DFT results

Q: What does r2SCAN+rVV10 give for In7GaPAs7 (space group P1)?
A: The calculated gap between filled and empty levels is 0.180 eV.

Task: estimate the HSE06 result for a gallium-on-silicon substitution in ZrPdSi (space group Pnma) (site fraction 1/8).
Answer: calculated gap between filled and empty levels 0.000 eV

Q: What does HSE06 give for a chlorine-on-selenium substitution (site 3 of 3) in a sheet of Zr2SSe3 (site fraction 1/18)?
A: The calculated gap between filled and empty levels is 0.000 eV.

Q: What does OFR2 give for a hafnium-on-indium substitution in WZ indium arsenide (site fraction 1/18)?
A: The calculated gap between filled and empty levels is 0.000 eV.

Q: What does HSE06 give for an antimony-on-tellurium substitution (site 1 of 2) in Ge6S3SeTe2 (space group P1) (site fraction 1/4)?
A: The calculated gap between filled and empty levels is 0.000 eV.

Task: estimate the r2SCAN result for an aluminum-on-germanium substitution (site 2 of 2) in La8PtGe5 (space group I-4) (site fraction 1/10).
Answer: calculated gap between filled and empty levels 0.000 eV

Task: estimate the MS0 result for tantalum arsenide (space group I41md).
Answer: calculated gap between filled and empty levels 0.000 eV

Q: What does r2SCAN0 give for a germanium-on-nitrogen substitution in CuH6N2Br (space group C2/c) (site fraction 1/12)?
A: The calculated gap between filled and empty levels is 0.000 eV.